r2SCAN molecular dynamics run on Si(111) surface capped with one H per outermost atom and then modified by adding HF at an areal density of 2.6 nm⁻², recoil ejection of Si2HF3 from the surface, 1.15 nm² cell, 0 K, one simulation of a 15.97 eV kick along the outward normal to the whole Si₂HF₃ unit, which is anchored by 2 Si-Si bonds and whose Si sits 2.96 Å below the top atom finished: kinetic energy of the Si2HF3 along the normal (at 10.3 fs) = 15.28 eV, kinetic energy of the Si2HF3 along the normal (at 20.8 fs) = 13.76 eV, kinetic energy of the Si2HF3 along the normal (at 31.3 fs) = 12.12 eV, kinetic energy of the Si2HF3 along the normal (at 41.8 fs) = 10.61 eV, kinetic energy of the Si2HF3 along the normal (at 55.3 fs) = 9.13 eV, kinetic energy of the Si2HF3 along the normal (at 67.3 fs) = 8.35 eV